Within r2SCAN + spin-orbit coupling, LaRh3Si2 (Imma) (r2SCAN structure, axes c < a < b) is found to have a G/A (ballistic) across (111) of 0.192 ×10¹⁵ S/m².
Within TASK, CrB-type ZrAl (Cmcm) (remark: not checked against measurements) is found to have a G/A (ballistic) across (001) of 0.405 ×10¹⁵ S/m², a G/A (ballistic) across (100) of 0.808 ×10¹⁵ S/m², a G/A (ballistic) across (010) of 0.398 ×10¹⁵ S/m², a G/A (ballistic) across (110) of 0.783 ×10¹⁵ S/m², a G/A (ballistic) across (101) of 0.707 ×10¹⁵ S/m² and a G/A (ballistic) across (011) of 0.405 ×10¹⁵ S/m².
Within DFT (r2SCAN), divanadium phosphide (Pnma, no. 62) (r2SCAN structure, axes b < a < c) is found to have a G/A (ballistic) across (111) of 0.597 ×10¹⁵ S/m².
YPt₂Si₂ (P4/nmm, no. 129) (r2SCAN structure) was studied in DFT (r2SCAN), where its G/A (ballistic) across (001) equals 0.436 ×10¹⁵ S/m², its G/A (ballistic) across (100) equals 0.692 ×10¹⁵ S/m², its G/A (ballistic) across (110) equals 0.679 ×10¹⁵ S/m², its G/A (ballistic) across (101) equals 0.661 ×10¹⁵ S/m² and its G/A (ballistic) across (111) equals 0.662 ×10¹⁵ S/m².
CaBe2Ge2-type SrPd₂Sb₂ (r2SCAN structure) was studied in r2SCAN + spin-orbit coupling, where its G/A (ballistic) across (001) equals 0.221 ×10¹⁵ S/m², its G/A (ballistic) across (100) equals 0.436 ×10¹⁵ S/m², its G/A (ballistic) across (110) equals 0.446 ×10¹⁵ S/m², its G/A (ballistic) across (101) equals 0.416 ×10¹⁵ S/m² and its G/A (ballistic) across (111) equals 0.432 ×10¹⁵ S/m².
Within DFT (PBEsol), CaAu₂Ge₂ (I4/mmm, no. 139) (r2SCAN structure) is found to have a G/A (ballistic) across (001) of 0.655 ×10¹⁵ S/m², a G/A (ballistic) across (100) of 0.470 ×10¹⁵ S/m², a G/A (ballistic) across (110) of 0.457 ×10¹⁵ S/m², a G/A (ballistic) across (101) of 0.498 ×10¹⁵ S/m² and a G/A (ballistic) across (111) of 0.478 ×10¹⁵ S/m².
WRh₃ (P6₃/mmc, no. 194) was studied in LAK (remark: not checked against measurements), where its G/A (ballistic) across (0001) equals 0.772 ×10¹⁵ S/m², its G/A (ballistic) across (10-10) equals 0.609 ×10¹⁵ S/m², its G/A (ballistic) across (11-20) equals 0.598 ×10¹⁵ S/m², its G/A (ballistic) across (10-11) equals 0.768 ×10¹⁵ S/m² and its mean ballistic G/A, averaged over all planes equals 0.711 ×10¹⁵ S/m².
V3S (I-42m) (r2SCAN structure) was studied in DFT (PBEsol), where its G/A (ballistic) across (001) equals 0.404 ×10¹⁵ S/m², its G/A (ballistic) across (100) equals 0.314 ×10¹⁵ S/m², its G/A (ballistic) across (110) equals 0.322 ×10¹⁵ S/m², its G/A (ballistic) across (101) equals 0.396 ×10¹⁵ S/m² and its G/A (ballistic) across (111) equals 0.388 ×10¹⁵ S/m².
Within TASK, beta1-NiZn (remark: not checked against measurements) is found to have a G/A (ballistic) across (001) of 1.05 ×10¹⁵ S/m², a G/A (ballistic) across (100) of 0.688 ×10¹⁵ S/m², a G/A (ballistic) across (110) of 0.596 ×10¹⁵ S/m², a G/A (ballistic) across (101) of 0.785 ×10¹⁵ S/m², a G/A (ballistic) across (111) of 0.735 ×10¹⁵ S/m² and a mean ballistic G/A, averaged over all planes of 0.769 ×10¹⁵ S/m².
CaCu5-type YCu₅ (r2SCAN structure) was studied in r2SCAN + spin-orbit coupling, where its G/A (ballistic) across (0001) equals 0.972 ×10¹⁵ S/m², its G/A (ballistic) across (10-10) equals 0.590 ×10¹⁵ S/m², its G/A (ballistic) across (11-20) equals 0.622 ×10¹⁵ S/m² and its G/A (ballistic) across (10-11) equals 0.880 ×10¹⁵ S/m².
Within r2SCAN + spin-orbit coupling, Na₂Tl (C222₁, no. 20) (r2SCAN structure, axes a < c < b) (remark: its Fermi surface is small, so slight doping could change this greatly) is found to have a G/A (ballistic) across (001) of 0.0448 ×10¹⁵ S/m², a G/A (ballistic) across (100) of 0.0573 ×10¹⁵ S/m², a G/A (ballistic) across (010) of 0.0442 ×10¹⁵ S/m², a G/A (ballistic) across (110) of 0.0539 ×10¹⁵ S/m², a G/A (ballistic) across (101) of 0.0541 ×10¹⁵ S/m² and a G/A (ballistic) across (011) of 0.0468 ×10¹⁵ S/m².
β-Sr₂GeN₂ (r2SCAN structure, axes a < b < c) was studied in LAK (remark: its Fermi surface is small, so slight doping could change this greatly), where its G/A (ballistic) across (111) equals 0.0313 ×10¹⁵ S/m².